rigid-ion Morse (force field) predicts that BaO6SrZr2 [Fm-3m] (under biaxial strain of -2.4% in the (001) plane, other dimensions fixed) has an E_strain of 27.02 meV/atom and a mean in-plane stress (negative in compression) of -13.34 GPa. PET-OMAD-S+D3(BJ) (machine-learned potential) gives ordered W0.5Mo0.5Se2 [P-6m2] ((0001) biaxial strain, ε = +2.4%) an E_strain of 15.87 meV/atom and a mean in-plane stress (negative in compression) of 5.446 GPa. SevenNet-l3i5 (machine-learned potential) gives KTaO3 [Pm-3m] (-2% biaxial strain in the (001) plane) an E_strain of 15.85 meV/atom and a mean in-plane stress (negative in compression) of -10.12 GPa. GFN1-xTB (tight binding) predicts that an ultrathin sheet of MoS4Zr (in-plane strain: +1%, biaxial) has an E_strain of 2.177 meV/atom and an average in-plane stress (tensile positive) of 0.965 N/m. AM05 predicts that ideal β-cristobalite GeO2 ((110) biaxial strain, ε = -2%) has an E_strain of 8.261 meV/atom and a mean in-plane stress (negative in compression) of -3.084 GPa. PET-OMat-S (machine-learned potential) predicts that Sr2FeOsO6 [Fm-3m] (+3% biaxial strain in the (111) plane) has an E_strain of 18.72 meV/atom and a mean in-plane stress (negative in compression) of 7.845 GPa. rigid-ion Morse (force field) predicts that Ruddlesden–Popper Sr3Ti2O7 [I4/mmm] (+2% biaxial strain in the (001) plane, other dimensions held) has an E_strain of 9.174 meV/atom and a mean in-plane stress (negative in compression) of 5.279 GPa. PBEsol gives BaSrTi2O6 [Pmm2] (+1% biaxial strain in the (100) plane) an E_strain of 1.768 meV/atom and a mean in-plane stress (negative in compression) of 2.489 GPa. GFN1-xTB (tight binding) gives Ga3InN3Sb [Pmm2] (under uniaxial strain of +0.8% in the [100] direction) an E_strain of 0.285 meV/atom and an axial stress under uniaxial loading (tensile positive) of 0.439 GPa. PBE predicts that ordered W0.5Mo0.5O3 [P4cc] ((100) biaxial strain, ε = -1.5%) has an E_strain of 2.570 meV/atom and a mean in-plane stress (negative in compression) of -2.136 GPa. PET-OMat-S (machine-learned potential) predicts that CoNi2RuSi8 [P2/m] ((001) biaxial strain, ε = -1.5%) has an E_strain of 3.758 meV/atom and a mean in-plane stress (negative in compression) of -2.757 GPa. r²SCAN gives NaBiTe2 [I41/amd] (+4.5% shear strain between [110] and [001]) (remark: doubtful: the cells may differ in a second way, such as a distortion that only some of them made, so their differences needn't come from the stated change) an E_strain of -4.158 meV/atom and a τ_shear of 0.354 GPa.